Calculated properties

Formula  System  Method  Remark  E(TS) − E(adsorbed reactants) [eV]
NH2-terminated α-cristobalite SiO2(101) at 4.9 NH2 nm⁻²  etch step (*O)SiF3 + HF(g) + HF(g) → *OH + HF(g) + SiF4(g) (HF breaking the last Si-O back bond, with a second HF as the proton's relay; once the site has reacted with 2 HF), 1.63 nm² supercell  HSE06-D3(BJ)//r2SCAN+rVV10 with a ωB97M-V cluster correction  r2SCAN+rVV10 missed its lab check on barriers; a higher saddle may lie on the way; a lower path may exist; a proton is already shared or passed in the adsorbed state; other bonds change too; the surface is metastable, as it has a lower form  1.91